Simulation summary

| Crystal | Symmetry | Case | Theory | Remark | Result |
|---|---|---|---|---|---|
| TaCoIr | Cmcm, no. 63 | on the lattice of TaCoNi | r2SCAN+rVV10 | - | N(E) within ~0.2 eV of E_F 0.719 states/eV per atom |
| Ba2Zn2Sn | C2/c | - | HISS | - | N(E) within ~0.2 eV of E_F 0.490 states/eV per atom |
| Co2Pt2PdNi | P4mm | -0.75% biaxial strain in the (001) plane | PBEsol | - | N(E) within ~0.2 eV of E_F 1.071 states/eV per atom; spin polarisation near the Fermi level -58.62 %; largest local spin magnetic moment μ_spin 1.880 μ_B; strain energy per atom 1.560 meV atom⁻¹; ⟨σ_∥⟩ (tension positive) -2.689 GPa |
| CrAs2 | C2/m, no. 12 | - | HSE06 | - | N(E) within ~0.2 eV of E_F 0.145 states/eV per atom |
| NbCo3Si5 | I-4m2 | - | r2SCAN+rVV10 | - | N(E) within ~0.2 eV of E_F 0.302 states/eV per atom |
| YCuO3 | R-3c | - | LDA | - | N(E) within ~0.2 eV of E_F 0.250 states/eV per atom |
| CrRh5 | P4/mmm | +1.2% uniaxial strain along [100] | r2SCAN | - | N(E) within ~0.2 eV of E_F 1.101 states/eV per atom; strain energy per atom 2.369 meV atom⁻¹; σ (uniaxial, tension positive) 4.969 GPa |
| Ni3In2Se2 shandite | - | -1% biaxial strain in the (0001) plane | r2SCAN | - | N(E) within ~0.2 eV of E_F 0.510 states/eV per atom; strain energy per atom 1.651 meV atom⁻¹; ⟨σ_∥⟩ (tension positive) -1.462 GPa |
| CrIr7 | Fm-3m | +3% biaxial strain in the (111) plane, other dimensions held | HSE06 | - | N(E) within ~0.2 eV of E_F 0.727 states/eV per atom; spin polarisation near the Fermi level 3.80 %; largest local spin magnetic moment μ_spin 3.256 μ_B; strain energy per atom 61.78 meV atom⁻¹; ⟨σ_∥⟩ (tension positive) 21.68 GPa |
| Ru2PtAl3 | P4/mmm | - | HSE06 | - | N(E) within ~0.2 eV of E_F 0.198 states/eV per atom |
| NbAu2 | Fd-3m | - | PBEsol | - | N(E) within ~0.2 eV of E_F 1.710 states/eV per atom; G_VRH 35.22 GPa; aggregate Young's modulus Y (VRH) 99.53 GPa; C11 249.7 GPa; C12 161.4 GPa; C44 30.27 GPa |
| WMo | Cmm2 | +3% biaxial strain in the (001) plane | r2SCAN | - | N(E) within ~0.2 eV of E_F 0.500 states/eV per atom; strain energy per atom 39.99 meV atom⁻¹; ⟨σ_∥⟩ (tension positive) 13.20 GPa |
| RhPt8 | I4/mmm, no. 139 | -1.5% uniaxial strain along [001] | HSEsol | - | N(E) within ~0.2 eV of E_F 1.423 states/eV per atom |
| WCrCo | Imma, no. 74 | - | PBEsol | - | N(E) within ~0.2 eV of E_F 1.008 states/eV per atom |
| 2H-TaS2 | - | - | optB88-vdW | - | N(E) within ~0.2 eV of E_F 0.815 states/eV per atom |
| Mg2Au2Ga | P4/mbm, no. 127 | - | LDA | - | N(E) within ~0.2 eV of E_F 0.307 states/eV per atom; relative total energy (Immm phase taken as zero) 2.57 meV atom⁻¹ |
| TiSe2 | P42/mnm, no. 136 | - | LDA | - | N(E) within ~0.2 eV of E_F 0.232 states/eV per atom |
| Au2CuSbO4 | P1, no. 1 | - | PBEsol | - | N(E) within ~0.2 eV of E_F 0.303 states/eV per atom |
| TiFeN | P4/nmm, no. 129 | - | SCAN | - | N(E) within ~0.2 eV of E_F 0.448 states/eV per atom; spin polarisation near the Fermi level -24.26 %; largest local spin magnetic moment μ_spin 2.750 μ_B |
| Sc2FeCo3 | R-3m, no. 166 | -1.6% biaxial strain in the (0001) plane | HSE06 | - | N(E) within ~0.2 eV of E_F 0.337 states/eV per atom; spin polarisation near the Fermi level -32.94 %; largest local spin magnetic moment μ_spin 2.833 μ_B |
| TaCu5 | P-62m, no. 189 | - | OFR2 | - | N(E) within ~0.2 eV of E_F 0.418 states/eV per atom; relative total energy (P4/mmm phase taken as zero) 23.39 meV atom⁻¹ |
| ScPt2Si2 | I4/mmm | on the lattice of TbPt2Si2 | LDA | - | N(E) within ~0.2 eV of E_F 0.673 states/eV per atom |
| UPdSb2 | P4/nmm, no. 129 | - | r2SCAN | not the ground state | N(E) within ~0.2 eV of E_F 1.087 states/eV per atom; spin polarisation near the Fermi level 26.04 %; largest local spin magnetic moment μ_spin 2.442 μ_B |
| Si2SnGe | C2/m | - | LAK | doubtful: a label or description may not fit the structure that was computed | N(E) within ~0.2 eV of E_F 0.442 states/eV per atom |
| TiWCSi | R3m, no. 160 | +1.2% biaxial strain in the (0001) plane | r2SCAN | - | N(E) within ~0.2 eV of E_F 0.651 states/eV per atom; mean Fermi velocity ⟨v_F⟩ 3.719 10⁵ m/s; strain energy per atom 2.030 meV atom⁻¹; ⟨σ_∥⟩ (tension positive) 2.364 GPa |
| K2IrBr5 | P4/mmm, no. 123 | - | r2SCAN | doubtful: the cells may be in different spin or electronic states, so their differences needn't come from the stated change | N(E) within ~0.2 eV of E_F 0.554 states/eV per atom |
| SrAuGa6 | P4/mmm, no. 123 | - | MS-PBEl | - | N(E) within ~0.2 eV of E_F 0.272 states/eV per atom |
| Cu4AgGa | Cmmm, no. 65 | on the lattice of Au4AgGa | GAM | - | N(E) within ~0.2 eV of E_F 0.360 states/eV per atom |
| AgSnSb | P3m1, no. 156 | - | LAK | - | N(E) within ~0.2 eV of E_F 0.353 states/eV per atom; mean Fermi velocity ⟨v_F⟩ 7.734 10⁵ m/s |
| Ti5In | Cmmm | -0.75% uniaxial strain along [010] | AM05 | - | N(E) within ~0.2 eV of E_F 1.380 states/eV per atom |
| A15 Ta3Sn | - | +3% uniaxial strain along [111], other dimensions held | OFR2 | - | N(E) within ~0.2 eV of E_F 1.092 states/eV per atom |
| TaCoAl5 | P4/mmm, no. 123 | on the lattice of HfCoAl5 | BEEF-vdW | - | N(E) within ~0.2 eV of E_F 0.521 states/eV per atom |